When Al_{Mg} (12-fold site) in Mg₂Ge (magnesium germanide) in P4/nmm (1 in 16) is calculated with DFT (PBEsol), the electronic DOS in a window of about ±0.4 eV centered on the Fermi energy is 0.271 states/eV per atom. We ran DFT (r2SCAN) on As_{Te} in Ga₂S₂Te in I4₁md (1 in 6) and found that its ΔE_sub is 1.28 eV.